amorphous InGaZnO$_{4}$ quenched at 3 K/ps, Zn atom (bonded to 4 O; 3.62 Å from the defect) at an O vacancy (charge 0; the missing O was bonded to 2 Ga and 1 Zn; nearest metals Zn at 1.4 Å, Ga at 1.6 Å, Ga at 2.6 Å, Ga at 3.2 Å and Zn at 3.5 Å)
functional: DFT (r2SCAN)
remark: not checked against measurements; a learned potential made the glass; with the core hole its sign may differ
initial-state Zn 1s binding-energy shift (relative to its element's mean in the defect-free film): -0.26 eV
initial-state Zn 1s binding-energy shift (relative to the same atom without the defect): -0.10 eV